Q: What does DFT (r2SCAN) give for Hf3RhCu2Al3 (#189)?
A: The CIELAB lightness is 75, the a* (CIELAB colour) is 2, the CIELAB b* is 4 and the CIELAB chroma C* is 4.